the reaction HF* → F* + H* on Si-terminated TaSi2(10-12) precovered with 19.6 F per nm², 1.53 nm² cell
functional: rev-vdW-DF2
remark: the layer has a lower arrangement that the search missed; the surface itself rearranges; counts from the reactant's rearranged layer; the top may be too high, as its layer is in a higher form than the reactant's; may include a further rebuilding of the surface; a lower path, on which other bonds change too, may exist
F-H distance in the transition state (breaking bond): 1.13 Å
magnitude of the transition state's imaginary frequency (rigid slab): 483 cm-1
net Bader charge on the adsorbate in the transition state: -0.37 e
zero-point correction to the forward barrier: -0.14 eV